DFT results

With HSE06 + transition-state theory with r²SCAN prefactors, we obtain for amorphous InGaZnO4 with an O vacancy, quenched at a rate of 270 K/ps (168-atom sample no. 8) (remark: a learned potential made the glass; not checked against measurements; corrected for the glass's own relaxation) a log10 of the defect's diffusivity in cm²/s (charge +2, at 100 °C) of -17.2, a log10 of the defect's diffusivity in cm²/s (charge +2, at 200 °C) of -13.9, a log10 of the defect's diffusivity in cm²/s (charge +2, at 300 °C) of -11.8 and a log10 of the defect's diffusivity in cm²/s (charge +2, at 400 °C) of -10.4.